DFT results

C₉H₇FeO₄ (P1̄) by r2SCAN+rVV10 shifted to the HSE06 gap → lowest photon energy with direct absorption coefficient α_dir ≥ 1 μm⁻¹ 3.19 eV, theoretical absorption onset energy minus bandgap 0.03 eV, lowest photon energy with direct absorption coefficient α_dir ≥ 10 μm⁻¹ 3.73 eV, direct absorption coefficient at 589 nm 0.00 per μm, ideal solar cell efficiency for a 0.5 μm thick absorber with direct absorption only 1.6 %
NaLiMgCl₄ (Imma) by r2SCAN shifted to the HSE06 gap → lowest photon energy with direct absorption coefficient α_dir ≥ 1 μm⁻¹ 6.64 eV, theoretical absorption onset energy minus bandgap 0.10 eV, lowest photon energy with direct absorption coefficient α_dir ≥ 10 μm⁻¹ 7.75 eV, direct absorption coefficient at 589 nm 0.00 per μm, ideal solar cell efficiency for a 0.5 μm thick absorber with direct absorption only 0.0 %
TbAlTeO₆ (P312) by r2SCAN shifted to the HSE06 gap (remark: 4f levels left out) → lowest photon energy with direct absorption coefficient α_dir ≥ 1 μm⁻¹ 5.77 eV, theoretical absorption onset energy minus bandgap 0.30 eV, lowest photon energy with direct absorption coefficient α_dir ≥ 10 μm⁻¹ 6.10 eV, direct absorption coefficient at 589 nm 0.00 per μm, ideal solar cell efficiency for a 0.5 μm thick absorber with direct absorption only 0.0 %
MgGa2TeO6 (C2/c) by r2SCAN shifted to the HSE06 gap → lowest photon energy with direct absorption coefficient α_dir ≥ 1 μm⁻¹ 4.30 eV, theoretical absorption onset energy minus bandgap 0.03 eV, lowest photon energy with direct absorption coefficient α_dir ≥ 10 μm⁻¹ 4.58 eV, direct absorption coefficient at 589 nm 0.00 per μm, ideal solar cell efficiency for a 0.5 μm thick absorber with direct absorption only 0.0 %